First-principles data

Formula, Symmetry, Method, Mean separation ⟨d⟩ between platinum and its 10 closest neighbors [angstrom], Mean separation ⟨d⟩ between palladium and its 10 closest neighbors [angstrom]
monoclinic Pd3PtGe4, Pm, DFT-PBEsol, 2.725, 2.723